Computed values

At the r2SCAN level, F on O's site in amorphous In-Ga-Zn oxide (In:Ga:Zn = 3:1:1) (at an O site originally bonded to In at 2.10 Å, In at 2.18 Å, In at 2.23 Å, In at 2.40 Å) (remark: a learned potential made the glass; not checked against measurements; one site in one model; includes a lasting rearrangement of the glass) shows a Fermi level, counted upwards from the conduction band minimum, at which the ion takes two electrons and parts into a neutral O vacancy and a distant ion (charge +1) of 1.21 eV.

At the RPBE+D4 level, substitutional Ru at the Cu site of the coincident-site heterointerface between Al-terminated θ-phase CuAl2(001) and a two-layer graphene stack (one solute atom per 1.08 nm², matched at 3:20 surface cells, rotated by 15°, graphene strained by 3.5% and -0.4%) (remark: not checked against measurements; an idealized interface, with no sites tried inside the graphene; its dispersion energy is unsure; its electronic state is unsure) shows a segregation energy from a substitutional site in bulk CuAl2 (negative if bound) (most stable site) of -0.33 eV.

According to r2SCAN+rVV10, one H2 molecule on a suspended h-BN monolayer with an H-passivated 13-atom hole (three rings sharing one B), one H on each of its 9 rim atoms (in its physisorption well) has a distance of its centre of mass from the sheet's mid-plane of 0.01 Å, a lateral distance of its centre of mass from the defect's centre of 0.02 Å, an acute angle between the molecule's axis and the sheet's normal of 14 degrees, a Bader charge of the molecule of 0.00 e, a shortest distance from the molecule's H to the sheet's H of 2.92 Å and a H-H bond length in the molecule of 0.745 Å.

At the r2SCAN level, B trapped at a vacancy of C in HfC (Fm-3m) (B next to 6 Hf) shows a shortest B-Hf distance of 2.36 Å and a distance of B from the nearest ideal C site (a vacated one) of 0.00 Å.

According to collision-limit rate theory on PW6B95-D3(BJ)//ωB97X-D3(BJ), the gas-phase ligand exchange MoH2Cl3 + BH3 → MoH3Cl2 + BH2Cl (remark: not checked against measurements; no saddle was found, and the real rate may be far lower; the pair may lose H2 instead) has a log10 of an upper bound on the rate constant in cm³ molecule⁻¹ s⁻¹ (100 °C, high-pressure limit) of -9.8, a log10 of an upper bound on the rate constant in cm³ molecule⁻¹ s⁻¹ (200 °C, high-pressure limit) of -9.7, a log10 of an upper bound on the rate constant in cm³ molecule⁻¹ s⁻¹ (300 °C, high-pressure limit) of -9.6 and a log10 of an upper bound on the rate constant in cm³ molecule⁻¹ s⁻¹ (400 °C, high-pressure limit) of -9.5.

According to HISS, the vacancy–H complex (V_In–H_i) in InGaZnO4 (P2/m) (with its cations ordered, on the In site with 6 O neighbours at a mean 2.19 Å, net spin 1 μB at charge -1 and 0 μB at charge -2) (remark: such values missed their lab check) has a vertical emission energy if radiative (electron capture at charge -1) of 0.82 eV, a vertical photoionization energy (electron release from charge -2) of 3.45 eV, a vertical emission energy if radiative (hole capture at charge -2) of 0.59 eV and a vertical photoionization energy (hole release from charge -1) of 3.22 eV.

According to r2SCAN+rVV10, (NH3)_S in free-standing monolayer 2H-WS2 (remark: the same atoms are lower as another defect; not checked against measurements) has a formation energy when neutral (from N2 gas, H2 gas and α-S) of 2.05 eV.

According to rev-vdW-DF2, the band of the rock of CH3 bonded to In (the lower in wavenumber of 2 such; 2 modes per cell) at the reacting site after the step Hf-O-H* + InMe3 → Hf-O-InMe2* + CH4 (earlier: HfCl4 binds at O-H and loses Cl as HCl, then H2O replaces the grafted group's Cl with OH, releasing HCl (three times)) on (101) surface of α-cristobalite SiO2 with 4.9 Q³ silanols/nm² (1.6 nm² cell) (remark: such values missed their lab check in r2SCAN+rVV10; the product may have lower forms; less sure, as it couples to atoms that were held) has a harmonic wavenumber (intensity-weighted mean) of 684 cm-1.

According to r2SCAN+rVV10, a single Ta adatom at a B step (with a triangular microfacet) of Al(111) (remark: this method missed its lab check on barriers; the adatom is metastable, as it's lower once it enters or rearranges the surface; it may sink or react before it hops) has a hopping barrier on the upper terrace of 0.187 eV.

At the HSE06 (partly with r2SCAN force constants) + T-matrix and Boltzmann transport level, an interstitial B atom in B4 ZnO (charge +3, no free-carrier scattering, 1e20 defects/cm³, averaged over directions) (remark: the same calculation in r2SCAN missed its lab check on dopants that give free carriers; the defect's scattering is probably a little low; rough, as an atom is too loosely held to be harmonic) shows a lattice thermal conductivity at 200 K of 22.9 W/(m K), a lattice thermal conductivity at 400 K of 15.0 W/(m K) and a lattice thermal conductivity at 600 K of 11.2 W/(m K).

At the r2SCAN+rVV10 level, one N2 molecule in Sc2O3 with an amorphous structure (at one cell's bottleneck, in a ring of 5 Sc and 5 O atoms, centred 1.62 Å from the nearest atom of the undisturbed glass, closest contact N to O 2.15 Å) (remark: not checked against measurements; a learned potential made the glass; bonds of the glass change; for the intact gas, which may also react with the glass; the gas is partly an ion, which semilocal DFT favours; a lower path may be missing) shows a barrier to permeation (highest point of the easiest path through the glass, relative to the free gas) of 4.12 eV, a barrier to diffusion (highest point of the easiest path through the glass, relative to the lowest site) of 3.07 eV and a zero-point correction to the barrier to permeation of 0.07 eV.

According to TASK, an N vacancy near the interface of Si3N4 on the polar faces of GaN (1.2 Å into the amorphous Si3N4 from interface 1, the Ga face, (0001), of GaN against Si3N4) (remark: one site in one model; shallow levels aren't counted) has a stable charge with the Fermi level at the VBM of GaN of 3 e and a stable charge with the Fermi level at the CBM of GaN of -1 e.

According to r2SCAN, a single interstitial P atom in a-Ni50Ta50 (relaxed from the largest voids, mean over sites) (remark: this method missed its lab check; a learned potential made the glass; single hops understate the barrier to diffusion) has a barrier of the easiest single hop of 1.23 eV.

According to HSE06, an N dangling bond (backed by three Ga) with S in place of the N near the interface of SiO2 on the polar faces of GaN (1.1 Å into the GaN from interface 2, the N face, (000-1), of GaN against SiO2) (remark: one site in one model) has a net spin moment (charge state +1) of 1 μB, a length of the S atom's shortest bond, to Ga (charge state +1) of 2.241 Å, an intrinsic atomic orbital (IAO) charge of the S atom (charge state +1) of -0.01 e and a largest Hirshfeld spin of one atom, on O (charge state +1) of 0.59 μB.

At the DD-r2SCAN + one-dimensional multiphonon theory with HSE06 coupling level, the In–O complex (In_Si–O_i) in Si-I (net spin 0 μB at charge +1 and 1 μB at charge 0) (remark: such values missed their lab check badly, and real capture can be far faster) shows a direct multiphonon capture cross-section at 300 K (hole capture at charge 0) of 5.9e-15 cm².

According to HSE06 ΔSCF on r2SCAN geometries, a Zn atom (neighbours O at 1.88, 1.92, 2.10 and 2.11 Å; nearest metal Zn at 2.76 Å; 2.46 Å from the defect) at interstitial H (charge +1; as a hydroxyl; nearest metals Zn at 2.4 Å, Zn at 2.5 Å, Zn at 2.6 Å, Ga at 2.9 Å and Zn at 3.2 Å) in amorphous indium gallium zinc oxide with an atomic ratio of In:Ga:Zn = 2:1:3 (remark: not checked against measurements; a learned potential made the glass; includes a lasting rearrangement of the glass; without the cell's charged background, about 0.2 eV higher per unit of positive charge) has a core-level Zn 2p binding-energy shift (relative to its element's mean in the defect-free film) of -0.02 eV.

According to ωB97M-V//r2SCAN+rVV10, SiMe3Cl adsorbed on AlN(10-10), with one NH2 on each top Al and one H on each top N (coverage 1.08 per nm², intact) (remark: not checked against measurements) has an adsorption energy (negative if bound) of -0.46 eV.

At the ωB97X-D3(BJ) level, the oxidative addition reaction Cu(acac)(g) + HCl(g) → CuH(acac)Cl(g) (acac: acetylacetonate) (remark: a species has a lower, rearranged form; a species is a high-lying triplet, not what would really form) shows a Cl-H distance (broken bond, in the product) of 2.83 Å, a Cl-H Mayer bond order (broken bond, in the product) of 0.05, a Cu-Cl distance (new bond in the product) of 2.12 Å, a Cu-Cl Mayer bond order (new bond in the product) of 1.01, a Cu-H distance (new bond in the product) of 1.87 Å and a Cu-H Mayer bond order (new bond in the product) of 0.31.

According to r2SCAN on r2SCAN+rVV10 geometries, a surface O atom (bonded to H and 2 Al, and to Al of the adsorbate; donating 2 H bonds to O; level with the adsorbate-free surface's top heavy atom; one of 3 alike) beside intact adsorbed Al2Cl6 on hydroxylated α-Al2O3(0001) (15.3 bridging OH/nm²) (coverage 0.73 per nm²) (remark: partly dissociated, with a bond stretched by over 18%) has a Bader charge of O (ground state) of -1.56 e, a Bader charge of O (with the core hole, counting its charge) of -1.00 e and a range of the initial-state O 1s shifts over the like atoms (highest less lowest) of 0.19 eV.

According to PBEsol on HSE06 geometries, an As dangling bond (backed by two Ga and one In) with added F (charge 0; 0.3 Å into the amorphous Al2O3 from the interface; nearest its centre are As at 1.8 Å, F at 1.8 Å and Ga at 2.3 Å) in a stack of Al2O3/In0.5Ga0.5As(110) stack (remark: atoms' shifts narrowly missed their lab check; one small model of the interface; the alloy is an ordered stand-in; the passivant doesn't stay bonded at the defect; the defect has rebonded away from its first site) has an initial-state O 1s binding-energy shift caused by the defect (one atom 3.2 Å from the defect's centre, the higher in value of 2 sorts there) of -0.50 eV, an initial-state Al 2p binding-energy shift caused by the defect (one atom 3.3 Å from the defect's centre) of -0.23 eV, an initial-state O 1s binding-energy shift caused by the defect (one atom 3.5 Å from the defect's centre) of -0.72 eV, an initial-state O 1s binding-energy shift caused by the defect (one atom 3.7 Å from the defect's centre) of -0.21 eV, an initial-state As 3d binding-energy shift caused by the defect (one atom 3.9 Å from the defect's centre) of 0.63 eV and an initial-state In 3d binding-energy shift caused by the defect (one atom 4.0 Å from the defect's centre) of 0.07 eV.

At the B3LYP-D4/C-PCM level, the aqueous cleavage of the In-N bond of InCl2(H2O)-NHIn(OH)2(H2O) (a cluster model of InN) by HCl (3 further explicit waters, etchant at 1 mol/L, its parts already together, a path on which the metal first binds the new group) (remark: this method missed its lab check; the metal has fewer neighbors than in many solids, so may react far more easily than its film; the metal may hold too few waters; ωB97M-V's barriers on metals are below measured ones; forms with a further bridge, which can be much lower, were left out) shows a Gibbs energy rise at 25 °C (between the two points that set ωB97M-V's barrier) of 65.0 kJ/mol.

At the ωB97M-V//ωB97X-D3(BJ) level, gaseous Cu(nacnac)(NCMe) (name: (acetonitrile)(N,N'-dimethyl-2,4-pentanediiminato)copper) (remark: not checked against measurements; the ion may have a lower form; the ion is at best metastable; a dipole-bound anion wouldn't show in this basis) shows an adiabatic electron affinity of -0.16 eV.

According to r2SCAN, volume diffusion of fluorine in tungsten (remark: this method missed its lab check) has a migration barrier of the interstitial F of 0.37 eV.

According to optB88-vdW on rev-vdW-DF2 geometries, an ordered monolayer of the carboxylic acid C12H22O2 (R-COOH → RCOO* + ½ H2, R = undec-10-enyl) on bare Rh(111) (5.36 molecules per nm², 1 per cell) (remark: not checked against measurements; noisy by about 0.05 eV) has a work function of the uncoated surface of 5.47 eV.

According to PBEsol on r2SCAN geometries, K diffusion via vacancies in CoSi2 (Fm-3m) (on Si's site, paired with a vacancy of Si, rich limits set by the pure elements or spontaneous vacancies, ignoring other compounds) (remark: the same calculation in r2SCAN missed its lab check; an upper bound; diffusion in real samples may be far faster) has an activation energy of diffusion with equilibrium vacancies (Co-rich) of 1.25 eV and an activation energy of diffusion with equilibrium vacancies (Si-rich) of 2.12 eV.

According to optB88-vdW//rev-vdW-DF2, the reaction of adsorbed cyclo[CH(O)CHCH2CH2CHCH] with adsorbed O to adsorbed cyclo[CH(O)CHCHCH2CHCH] and OH on Ir(100) (remark: the same calculation in rev-vdW-DF2 missed its lab check) has an activation barrier from the separately adsorbed reactants of 1.18 eV.

According to PBEsol with a finer k-mesh on r2SCAN+rVV10 geometries, a short-circuited Ru(0001)/Hf0.5Zr0.5O2(111)/Ru(0001) capacitor with a polar Pca2_1 film (6 cation planes thick, ordered alloy, hcp Ru strained to fit the film, abrupt single-domain model, polarization counted from cubic fluorite, with Pt in place of the metal of the electrode's first plane at its top interface, at the bottom electrode) (remark: the same calculation in r2SCAN+rVV10 missed its lab check; includes any change in the interface's bonding) has a change in the electron barrier on polarization switching (pointing away from the electrode minus toward it) of -0.20 eV.

At the HSE06 level, nitrogen substituting for oxygen near the interface of amorphous HfO2 on amorphous InGa3Zn2O8 (5.5 Å into the amorphous HfO2 from interface 1, at a site bonded to 4 Hf) (remark: one site in one model; a metastable level; includes a wider rearrangement of the stack; not converged with the cell's size; this method missed its lab check) shows a transition level above valence band of amorphous InGa3Zn2O8 (+4/+3) of 2.70 eV, a transition level below conduction band of amorphous InGa3Zn2O8 (+4/+3) of 0.16 eV, a transition level above valence band of amorphous HfO2 (+4/+3) of 2.17 eV and a transition level below conduction band of amorphous HfO2 (+4/+3) of 3.38 eV.

At the RPBE on r2SCAN geometries level, vanadium substituting for Hf in HfB2 (P6/mmm) (remark: not checked against measurements; may not be converged with the cell's size) shows a solution energy (against bulk V and bulk Hf) of 1.56 eV.

At the ωB97M-V//ωB97X-D3(BJ) level, the gas-phase dissociative electron attachment e⁻ + Se(tBu)2 → Se(tBu)⁻ + tBu (remark: not checked against measurements) shows a thermochemical threshold energy at 0 K of 0.48 eV.

At the LAK with a full core hole on r2SCAN geometries level, an O atom (neighbours Ga at 1.92 Å (which has 4 O), Ga at 1.97 Å (4 O), In at 2.18 Å (5 O); 2.51 Å from the defect) at an O vacancy (charge +2; the missing O was bonded to 1 In and 2 Ga; nearest metals Ga at 2.3 Å, In at 2.3 Å, Ga at 2.8 Å, Ga at 3.2 Å and Ga at 3.2 Å) in amorphous indium gallium zinc oxide with an atomic ratio of In:Ga:Zn = 1:3:2 (1 eV broadening, energy scale calibrated to ZnO's measured peak) (remark: such values missed their lab check; a learned potential made the glass) shows an onset of the O K-edge absorption (where the cross-section reaches 0.25 Mb) of 531.61 eV, a centroid of the O K-edge absorption (over 528 to 548 eV) of 538.54 eV, a peak energy of the O K-edge absorption (1st of 5 peaks) of 532.8 eV, a peak energy of the O K-edge absorption (2nd of 5 peaks) of 535.0 eV, a peak energy of the O K-edge absorption (3rd of 5 peaks) of 536.9 eV and a peak energy of the O K-edge absorption (4th of 5 peaks) of 540.1 eV.

At the r2SCAN-D4/SMD//B3LYP-D4 with 12 explicit outer waters level, the aqueous-phase ligand exchange [Y(C2H3O2)(H2O)6]²⁺ + C2H3O2⁻ → [Y(C2H3O2)2(H2O)5]⁺ + H2O (ligand, in any protonation state: acetate) (remark: the same calculation in ωB97M-V/SMD missed its lab check; the method's mean absolute error on like measurements is 2.9 log units) shows a log10 of the binding constant at 25 °C of 0.9.